Y$_{3}$AuC (Pnma, No. 62) was studied in r2SCAN, where its Y 4d contribution to N(E$_{F}$) in states per eV per Y atom equals 0.98, its Au 5d contribution to N(E$_{F}$) in states per eV per Au atom equals 0.067 and its C 2p contribution to N(E$_{F}$) in states per eV per C atom equals 0.15.
Within r2SCAN, MnCoZn$_{4}$ (C2/m, No. 12) is found to have a Mn 3d contribution to N(E$_{F}$) in states per eV per Mn atom of 0.39, a Co 3d contribution to N(E$_{F}$) in states per eV per Co atom of 0.71 and a Zn 3d contribution to N(E$_{F}$) in states per eV per Zn atom of 0.007.